Compound & System & Theory & Remark & Mass-weighted atomic displacement between the relaxed +2 and +1 charge states [amu^½ Å] & Largest atomic displacement between the +2 and +1 charge states [Å] \\
\hline
beta-trisilicon tetranitride & $\mathrm{As_{N}}$ defect, nitrogen site having 3 silicon neighbours, mean distance 1.73 Å, excess of spin-up over spin-down worth 0 μB at charge +2 and 1 μB at charge +1 & HSE06 & one charge is never the lowest (negative U) & 4.29 & 0.45 \\